First-principles data

crystal & symmetry & case & method & remark & result \\
\hline
B₂Ba₃Pd₇ & R3̄m & Hᵢ center & r²SCAN & in a cell of 12 atoms & binding energy of one added H atom 0.17 eV; volume that one added H atom takes up 6.4 Å³ \\
MgN₃Ti₂ & C2/m & - & r²SCAN & - & adsorption energy of H by r2SCAN -0.17 eV \\
Co₂ILa₂Si₂ & I4/mmm & - & a learned potential, on slabs that it relaxed and DFT didn't & - & mean surface energy of the equilibrium shape, from slabs that a learned potential relaxed and DFT didn't 0.54 J/m²; share of the equilibrium shape on its main form of face, from slabs that a learned potential relaxed and DFT didn't 69 %; flatness of the equilibrium shape, from slabs that a learned potential relaxed and DFT didn't 4.73; elongation of the equilibrium shape, from slabs that a learned potential relaxed and DFT didn't 1; sphericity of the equilibrium shape, from slabs that a learned potential relaxed and DFT didn't 0.64 \\
FeMg₇O₈ & Fm3̄m & - & r²SCAN+U & - & largest atomic moment 3.46 μB; magnetisation 0.00 T; lead of parallel spins over the best other order -2 meV per magnetic atom \\
N₄P₂Sn & Cmm2 & (201) slab & r²SCAN+rVV10 & may be polar & surface energy 1.6 J/m2 \\
LaTiO₂N (lanthanum titanium oxynitride) & I2₁2₁2₁ & - & r²SCAN & - & magnetic moment 0.0 μB/atom \\
Ag₄Ti₅ & P4/nmm & (001) slab & the study of adsorption in HSE06 (starting from r²SCAN's structures) & on one of two sides that nearly tie & adsorption energy of Cl by HSE06 -1.10 eV \\
Au₃LuO₆Sc₂ & P6₃/mcm & - & HSE06 & - & theoretical band gap 3.2 eV \\
GeTi₃ & I4̄ & - & r²SCAN & - & volume 17 Å³/atom \\
Cu2BeSiTe4 & Pc & - & r²SCAN+rVV10 & - & volume 25 Å³/atom \\
CsN₄Ni₁₂ & P4/mmm & - & r²SCAN & - & formation energy 0.1 eV/atom \\
C₆Hf₅Ti & P4/mmm & (001) slab & r²SCAN & on the first side of (001), N next to Hf, H to C & energy of NH3's fragments side by side in r2SCAN -0.36 eV \\
Ge₃MnMoNbZr₃ & Immm & double counting: fixed, kelvin: 1200 & r²SCAN+DMFT at 1200 K with a fixed double counting, paramagnetic & - & paramagnet's gap by DMFT 0.0 eV; paramagnet's largest lasting local moment along one axis by DMFT 2.59 μB; largest instantaneous local moment along one axis by DMFT 3.00 μB \\
AgNdO₂ & R3̄m & - & r²SCAN & 4f moments left out & magnetic moment 0.0 μB/atom \\
Cu₃O₆SbZn₂ & C2/m & - & r²SCAN & no self-trapped carrier was found & electron self-trapping energy 0.00 eV \\
O₉Th₂V₂ & Cmce & - & r²SCAN+U & - & density 4.99 g/cm³; energy above competing phases 12 meV/atom \\